{"formula": "ZnGaAlSe4", "sg": "I-4", "xc": "HSE", "theoretical least direct gap [eV]": 2.80}
{"formula": "BaAl2O4", "sg": "P6322", "xc": "HSE", "theoretical least direct gap [eV]": 5.77, "experiment": "BaAl2O4 (P63): band gap 5.8 eV (approximate)"}
{"formula": "K2HfI6", "sg": "P-3", "xc": "HSE", "theoretical least direct gap [eV]": 3.26}
{"formula": "Zr₂NiS₄", "sg": "Pm", "xc": "r²SCAN", "theoretical least direct gap [eV]": 0.63}
{"formula": "Mo₂ZrBaS₆", "sg": "P6̄", "xc": "r²SCAN", "theoretical least direct gap [eV]": 0.77}
{"formula": "potassium germanium tribromide", "sg": "R3c", "xc": "HSE", "theoretical least direct gap [eV]": 2.33}
{"formula": "BiRb₃Br₆", "sg": "R3̄", "xc": "HSE", "theoretical least direct gap [eV]": 4.45}
{"formula": "Mg2Zn5Ge4TeO18", "sg": "P3", "xc": "HSE", "theoretical least direct gap [eV]": 4.32}
{"formula": "InSbO4", "sg": "P2/c", "xc": "HSE", "theoretical least direct gap [eV]": 2.73}
{"formula": "AlInMgO₄", "sg": "P2/m", "xc": "r2SCAN+rVV10", "theoretical least direct gap [eV]": 3.44}
{"formula": "BaSbO₂Cl", "sg": "Cmcm", "xc": "HSE", "theoretical least direct gap [eV]": 4.04}
{"formula": "Sc₄Ra₅O₁₁", "sg": "Pc", "case": "non-spin-polarized", "xc": "r²SCAN", "theoretical least direct gap [eV]": 2.01}
{"formula": "Cu₄Na₂S₃", "sg": "C2/m", "xc": "HSE", "theoretical least direct gap [eV]": 0.78}
{"formula": "MgSrS₂", "sg": "R3̄m", "xc": "HSE", "theoretical least direct gap [eV]": 4.13}
{"formula": "lithium metaplumbate", "sg": "C2/c", "xc": "HSE", "theoretical least direct gap [eV]": 2.53}
{"formula": "ZrNBr", "sg": "R-3m", "xc": "HSE", "theoretical least direct gap [eV]": 3.05}